Computed values

[DFT (PBEsol)] LiSbF6 (Fm-3m): compression modulus = 30 GPa
[TM] Mg3BaC4N8 (R-3m) (remark: doubtful: the cell and its end members may not have kept one structure): MgCN2–BaCN2 mixing energy (R-3m endmembers as reference) = 108.8 meV atom⁻¹
[rSCAN] AlZnHgSc (F-43m): formation energy per atom = -0.2 eV/atom
[PET-OMAD-S (machine-learned potential)] Tl2CsI3 (P-3m1): mean atomic volume = 45 Å3/atom
[r2SCAN+SOC] PtV5 (Cmmm): formation energy per atom = -0.3 eV/atom
[r2SCAN meta-GGA] CdBeO2 (I-42d), at a pressure of 4.5 GPa: volumetric change = -2.985 %
[HSE06 hybrid DFT] Au3La3SbP2H3 (R3): mass density = 8.802 g/cm3, mean nearest-neighbor separation = 2.178 Å, lattice parameter a = 7.512 Å, lattice parameter c = 13.83 Å, average distance from P to its 3 nearest neighbors = 2.487 Å
[PET-OMat-S (machine-learned potential)] ZnMgSe2 (R3m), (0001) in-plane biaxial strain of -1.5%: mean atomic volume = 25 Å3/atom
[HSE06 hybrid DFT] SnLu4N2S (P-6m2), in the Sc4SnN2S lattice: near-Fermi-level density of states (DOS, window half-width ≈ 0.2 eV) = 0.211 states/eV per atom
[PET-MAD-S 1.6 (machine-learned potential)] Ba2P (I4/mmm): softest optical mode frequency at q = 0 (negative if unstable) = 26.32 1/cm
[rVV10] Ga2Fe2S5 (P-3m1), ε_[11-20] = +1.2%, uniaxial (remark: not the ground state): mean atomic volume = 19 Å3/atom
[DFT (PBEsol)] Ga4N2PAs (I-4): mean atomic volume = 16 Å3/atom
[HSE06 hybrid DFT] PdSi (P4/nmm): near-Fermi-level density of states (DOS, window half-width ≈ 0.2 eV) = 0.190 states/eV per atom, average Fermi velocity = 8.950 10⁵ m/s
[HSEsol] SnHf2 (Cmmm), +2% (100) biaxial strain, out-of-plane dimension fixed: near-Fermi-level density of states (DOS, window half-width ≈ 0.2 eV) = 0.513 states/eV per atom, strain energy = 13.10 meV atom⁻¹, ⟨σ∥⟩ (tension positive) = 4.739 GPa
[DFT (PBEsol)] K2RbF3 (Immm): me* = 0.54 m0
[HSE12s] RuAl2 (Pmmm): mean atomic volume = 14 Å3/atom
[r2SCAN meta-GGA] Pd2La2PSbO2 (P4mm), in the La2Pd2PAsO2 lattice: near-Fermi-level density of states (DOS, window half-width ≈ 0.2 eV) = 0.384 states/eV per atom
[r2SCAN meta-GGA] Rh5Mg (P-62m), +2% (0001) biaxial strain, out-of-plane dimension fixed (remark: without LO-TO splitting): highest Γ-point phonon frequency = 289 1/cm
[r2SCAN+D3(BJ)] In2ZnTe4 (R3m): softest optical mode frequency at q = 0 (negative if unstable) = 19.62 1/cm
[DFT (PBEsol)] AlInSc2N4 (C2/m): hole effective mass mh* harmonically averaged over directions = 0.637 m0, Hill-averaged shear modulus GH = 129.0 GPa, Hill-averaged Young's modulus = 320.8 GPa, Hill-averaged Poisson ratio = 0.244, polycrystalline P-wave velocity = 8.316 km s⁻¹
[HSE06 hybrid DFT] GaTiSi (Cmcm), at a pressure of 9 GPa: near-Fermi-level density of states (DOS, window half-width ≈ 0.2 eV) = 0.316 states/eV per atom
[r2SCAN meta-GGA] Cs2Ag2TiS4 (C222): lattice parameter a = 6.078 Å, length of lattice vector b = 13.88 Å, lattice parameter c = 6.045 Å, mass density = 4.283 g/cm3, mean nearest-neighbor separation = 2.631 Å, average distance from Ag to its 4 nearest neighbors = 2.562 Å
[LAK] CaBO3 (P1) (remark: doubtful): hole effective mass mh* harmonically averaged over directions = 2.780 m0
[DFT-LDA] Ga4P3As (P3m1), +1% biaxial strain in the (11-20) plane, other dimensions held: computed E_gap = 0.9 eV [expt.: GaP0.75As0.25 (alloy, F-43m): band gap 2.12 eV (300 K, indirect, single-crystal epitaxial film, optical measurement)]